Computed values

When Hf_Ga in ZnInGaO4 (indium gallium zinc oxide) in R3m (at the defect's most favorable μ limit) is calculated with r²SCAN with HSE06 band edges (remark: further charges may be stable), the formation energy with Fermi level at valence band top (charge +1) is -1.91 eV and the formation energy with Fermi level at valence band top (charge 0) is 1.07 eV.
When Mg on Ca's site in anhydrite (CaSO4) in Cmcm (in the growth that favours it most) is calculated with r²SCAN with HSE06 band edges, the formation energy with Fermi level at valence band top (charge +1) is -0.26 eV.
We ran r²SCAN+rVV10 on IrAc2Te in R-3m and found that its field gradient Vzz (Ir) is -9.37 ×10²¹ V/m², its field gradient's asymmetry (Ir) is 0.00, its quadrupole coupling size (Ir) is 185 MHz and its highest NQR line (Ir) is 92.5 MHz.
We ran DD-RSH-CAM on F_O in rutile titanium dioxide in P42/mnm (remark: further charges may be stable) and found that its transition level below conduction band (+1/0) is 0.73 eV.
We ran DFT-r2SCAN on MnSe (manganese selenide) in Amm2 and found that its Neel temperature is 244 K, its mean field temperature is 653 K, its magnon bandwidth is 81 meV, its fastest magnon speed is 15 km/s and its slowest magnon speed is 5.4 km/s. As measured, MnSe (Fm-3m) has a Néel temperature of 153 K (electrical resistance anomaly).
When Pd5Ni4 in I4/mmm is calculated with DFT-r2SCAN, the mean Bader basin volume (Ni) is 11.2 Å³ and the mean Bader basin volume (Pd) is 15.0 Å³.
We ran DFT-r2SCAN on wurtzite-stannite Cu2HgGeS4 in Pmn21 and found that its quadrupole coupling size (Hg) is 49.6 MHz, its highest NQR line (Hg) is 26.4 MHz and its field gradient's asymmetry (Ge) is 0.04.
When AuNi2Ba2 in Immm is calculated with DFT-r2SCAN, the field gradient Vzz (Au) is -35.6 ×10²¹ V/m², the field gradient's asymmetry (Au) is 0.69, the quadrupole coupling size (Au) is 471 MHz and the highest NQR line (Au) is 254 MHz.
When YIr4Sn6 in I-42m is calculated with DFT-r2SCAN, the field gradient Vzz (Ir) is -7.56 ×10²¹ V/m², the field gradient's asymmetry (Ir) is 0.42, the quadrupole coupling size (Ir) is 149 MHz and the highest NQR line (Ir) is 76.7 MHz.
When Pt3Ni4Mo in I4/mmm is calculated with r²SCAN + spin-orbit coupling, the orbital moments (spins along c, Ni) is 0.022 μB and the orbital moments (spins along a, Ni) is 0.009 μB.
We ran r²SCAN with HSE06 band edges on V on Hf's site in HfSnSi2O7 in C2 and found that its transition level above valence band (-2/-3) is 3.40 eV and its transition level below conduction band (-2/-3) is 0.76 eV.
We ran DFT-r2SCAN on Mn4TiHf in R3m and found that its hydrostatic bulk modulus is 41.6 GPa.
When interstitial Si in Y2SiO5 in P21/c is calculated with r²SCAN with HSE06 band edges (remark: further charges may be stable), the transition level below conduction band (-2/-3) is 0.48 eV.
We ran DFT-r2SCAN on Zn6Cu5Ir in Cmmm and found that its field gradient Vzz (Ir) is -4.87 ×10²¹ V/m², its field gradient's asymmetry (Ir) is 0.04, its quadrupole coupling size (Ir) is 96.2 MHz and its highest NQR line (Ir) is 48.1 MHz.
We ran r²SCAN+rVV10 with HSE06 band edges on V_H in C12H16CaK2N12O16 in C2/m (8j, frac. coords. 0.18 0.31 0.17, atomic μ fixed by the host's decomposition phases) and found that its formation energy with Fermi level in mid gap is 1.48 eV.
We ran r²SCAN+rVV10 on HgTlRbBr4 in P21/m and found that its field gradient Vzz (Hg) is 9.96 ×10²¹ V/m², its field gradient's asymmetry (Hg) is 0.73, its quadrupole coupling size (Hg) is 93.2 MHz and its highest NQR line (Hg) is 50.6 MHz.
We ran r²SCAN + spin-orbit coupling on electrons as charge carriers in Ta3S2 in Aem2 (remark: The undoped crystal's own electrons and holes change the coefficient by 10 μV/K or more up to 10²⁰ per cm³ at 300 K, up to 10²⁰ at 600 K and up to 10²¹ at 900 K, and the second set's often at heavier doping and lower temperature too. Those values, of which some even have their sign reversed, hang on the overlap, and on giving electrons and holes the same relaxation time. r2SCAN can close a real gap) and found that its Seebeck coefficient at 600 K (doping 1e+18 per cm³) is 8 μV/K and its Seebeck coefficient at 600 K (doping 1e+19 per cm³) is 5 μV/K.
When La2AuO4 in I4/mmm is calculated with DFT-r2SCAN, the quadrupole coupling size (Au) is 436 MHz and the highest NQR line (Au) is 218 MHz.
When NbN on Ga2AsP(110) is calculated with DFT-r2SCAN, the interface energy is 1.36 J/m².
We ran r²SCAN + spin-orbit coupling on holes in parakeldyshite (Na2ZrSi2O7) in P-1 and found that its highest power factor over relaxation time (900 K) is 18 ×10¹⁰ W/(m K² s).
We ran r²SCAN with HSE06 band edges on Nb on Hf's site in Ca2HfZrO6 in P21/c (in the growth that favours it most) (remark: further charges may be stable) and found that its formation energy with Fermi level in mid gap is -1.02 eV.
When Ni(VO)2(PO4)2·4H2O in I4/m (T = 300 K) is calculated with r²SCAN+U, the median free path (heat carriers) is 23 nm and the median lifetime (heat carriers) is 8.3 ps.
We ran DFT-r2SCAN on ZnPt2Y2 in Immm and found that its field gradient Vzz (Pt) is 34.1 ×10²¹ V/m² and its field gradient's asymmetry (Pt) is 0.46.
We ran DFT-HSE06 on vanadium at the Bi position in Bi2Se2S in R3m (3a (0, 0, 0.2)) and found that its transition level above valence band (+2/+1) is 0.05 eV, its transition level below conduction band (+2/+1) is 1.06 eV, its transition level above valence band (+1/0) is 0.16 eV, its transition level below conduction band (+1/0) is 0.95 eV, its transition level above valence band (0/-1) is 0.75 eV and its transition level below conduction band (0/-1) is 0.36 eV.
When Y_W in WYN3 in P21/m (in equilibrium with the host's decomposition products) is calculated with r²SCAN with HSE06 band edges, the formation energy with Fermi level at valence band top (charge -2) is 7.84 eV and the formation energy with Fermi level at valence band top (charge -3) is 9.07 eV.
When orthorhombic Cd2GeAs4(001) on tetragonal WO3(001) is calculated with r²SCAN+rVV10 with HSE06 band edges, the valence offset (film less substrate) is 1.81 eV and the conduction offset (film less substrate) is 0.87 eV.
We ran DFT-r2SCAN on BiCo6Y12 in Im-3 and found that its mean spins by Hirshfeld partitioning (Co) is 0.83 μB.
We ran r²SCAN+U shifted to the HSE06 gap on MnBiO4 in Cmcm and found that its onset of direct absorption at 10 per μm is 2.99 eV.
We ran DFT-r2SCAN on AuRh4La2Ge3 in P-4m2 and found that its field gradient Vzz (Au) is 1.17 ×10²¹ V/m² and its field gradient's asymmetry (Au) is 0.00.
When Co6Mn5Si in Immm is calculated with r²SCAN + spin-orbit coupling, the magnetic anisotropy constant is 0.17 MJ/m³, the magnetic anisotropy energy is 0.013 meV per magnetic atom, the magnetic anisotropy field is 0.24 T, the magnetic hardness parameter is 0.26 and the bound on the energy product is 296 kJ/m³.
We ran r²SCAN with HSE06 band edges on Cr_V in V3LaO9 in P21/m (4f site at (0.44, 0.57, 0.3), at the chemical potential limit giving the lowest defect formation energy) and found that its formation energy with Fermi level at valence band top (charge +1) is -0.65 eV, its formation energy with Fermi level at valence band top (charge 0) is 1.40 eV and its formation energy with Fermi level at valence band top (charge -1) is 4.55 eV.
When tetragonal lanthanum oxychloride in P4/nmm (r2SCAN-optimized structure) is calculated with G0W0@r²SCAN, the calculated least direct gap is 6.49 eV.